DFT results

## K4AgBr6 [P4/mnc, tetragonal]
r2SCAN+rVV10 results
electron eff. mass (ab plane): 5.2 m₀
m_e* along c: 0.24 m₀